DFT results

DFT-r2SCAN predicts that NiPt2Pd3Fe2 in Amm2, orthorhombic (-3% strain applied along the [010] axis) has a calculated E_gap of 0.00 eV.
HISS+SOC predicts that Sn3GaNb2 in Fdd2, orthorhombic has a calculated E_gap of 0.00 eV.
r2SCAN0 predicts that C22H14N2 in P21/c (at 4 GPa) has a calculated E_gap of 3.44 eV.
rMS-RPBEl gives InAgGd in P-62m, hexagonal a calculated E_gap of 0.00 eV.
DFT-HSE06 gives Sc3GaAl2N6 in Cm a calculated E_gap of 3.49 eV.
MS0 predicts that CsRbCu2F6 in I422 (at 4 GPa) has a calculated E_gap of 0.00 eV.
TPSSh predicts that ordered GeS0.25Te0.75 in R3m, rhombohedral (+0.5% (0001) biaxial strain) has a calculated E_gap of 0.64 eV.
DFT-HSE06 gives Ga3In4As4Sb3 in R3m (at 6 GPa) a calculated E_gap of 0.93 eV.